Calculated properties

optB88-vdW//rev-vdW-DF2 run on reaction Ru(dmbd)* → Ru(CH3C(CH)C(CH2)CH3)* + H* on Ru(0001), dmbd: 2,3-dimethylbutadiene (remark: the same calculation in rev-vdW-DF2 missed its lab check) finished: activation energy (Ea) relative to the adsorbed reactant state = 0.58 eV
scalar-relativistic Hartree-Fock run on an isolated pair of neutral Na and I atoms, lowest electronic state found, relative to the separate atoms (remark: not checked against measurements) finished: interatomic potential at 0.5 Å = 1129.6 eV, interatomic potential at 0.6 Å = 662.5 eV, interatomic potential at 0.7 Å = 415.8 eV, interatomic potential at 0.8 Å = 260.7 eV, interatomic potential at 0.9 Å = 162.3 eV, interatomic potential at 1 Å = 103.0 eV
HSE06 on r2SCAN+rVV10 geometries run on Al/F co-substituted rutile TiO2 (1 Ti-site Al and 1 O-site F per 8 f.u.), lowest arrangement found, (001) film at -2% biaxial strain, space group Cm (remark: not checked against measurements) finished: calculated electronic band gap = 3.68 eV
CCSD(T)//ωB97X-D3(BJ) run on gas-phase dissociative electron attachment e⁻ + Cu(allyl) → Cu⁻ + allyl (remark: not checked against measurements) finished: Eth (thermochemical, 0 K) = 0.71 eV